Simulation summary

Within r2SCAN+rVV10, 3-layer WS2 with AbA BcB AbA stacking (site letters run upward, cations lowercase and anions uppercase, doped between two symmetric gate electrodes, Fermi statistics at 300 K, nuclei fixed) (remark: not checked against measurements) is found to have a p_1/p_tot (layers numbered from the bottom) at hole doping p_tot = 0.3×10¹³ cm⁻² of 0.20, a p_2/p_tot (layers numbered from the bottom) at hole doping p_tot = 0.3×10¹³ cm⁻² of 0.59, a p_3/p_tot (layers numbered from the bottom) at hole doping p_tot = 0.3×10¹³ cm⁻² of 0.20, a fractional carrier population of layer 1 from the bottom at an n-type doping of 0.3×10¹³ cm⁻² of 0.38, a fractional carrier population of layer 2 from the bottom at an n-type doping of 0.3×10¹³ cm⁻² of 0.24 and a fractional carrier population of layer 3 from the bottom at an n-type doping of 0.3×10¹³ cm⁻² of 0.38.